A neutral Si monovacancy in tetragonal ZrSiO4 (#141) (36-atom cell, from the pure elements) was studied in PET-OMat-S (machine-learned potential), where its defect formation enthalpy ΔH_f equals 14.61 eV.
Within PET-OMat-S+D3(BJ) (machine-learned potential), a neutral Ag-on-Ga antisite defect in tetragonal GaInAg2S4 (#82) (32-atom cell, from the pure elements) is found to have a defect formation enthalpy ΔH_f of 2.90 eV.
Within DFT (r2SCAN), a neutral Ge-on-Te antisite defect in rhombohedral GeTe (under -1.5% of biaxial strain in the (0001) plane, 32-atom cell, Ge-rich) (remark: doubtful: it includes the strain energy of another functional's geometry) is found to have a defect formation enthalpy ΔH_f of 1.17 eV.
The (100) facet of monoclinic Co6Ru (#12) (3.9 Å film) was studied in SevenNet-0 (machine-learned potential), where its surface energy per unit area equals 2.66 J/m².
Al2In2PAs2Sb (Pmm2) was studied in DFT (PBE), where its volume equals 27.1 Å3/atom.
monoclinic AlCu5 (#10) was studied in DFT (LDA), where its density of electronic states g(E) within roughly 0.4 eV on either side of the Fermi level equals 0.312 states/eV per atom.
A freestanding sheet of monoclinic SnGeBi4Te8 (#12) (1 layer) was studied in SevenNet-0 (machine-learned potential) (remark: doubtful: it includes the strain energy of another functional's geometry), where its formation energy per atom equals -0.26 eV atom⁻¹.
The (010) facet of monoclinic AlGa2Li3O6 (#12) (8.6 Å film) was studied in DFT (PBEsol), where its CBM depth below vacuum equals 3.12 eV.
The (10-10) facet of rhombohedral TiZrN2 (#166) (5.4 Å film) was studied in DFT (LDA), where its work function equals 3.59 eV.
Ti2NbCN2 (Amm2) was studied in DFT (r2SCAN), where its unit-cell edge length a equals 4.333 angstrom, its lattice parameter b equals 4.330 angstrom and its unit-cell edge length c equals 12.98 angstrom.
Within RPBE, cubic TeS3 (#229) is found to have a density of electronic states g(E) within roughly 0.2 eV on either side of the Fermi level of 0.611 states/eV per atom.
An As atom occupying a Te lattice site (site 4 of 4) in rhombohedral SnGeSb4Te8 (#166) (4.17% As) was studied in rev-vdW-DF2, where its unit-cell edge length a equals 4.307 angstrom, its unit-cell edge length c equals 81.50 angstrom, its average distance from the dopant site to its 6 nearest neighbors equals 2.884 angstrom and its per-atom volume change ΔV/V_0 equals -1.933 %.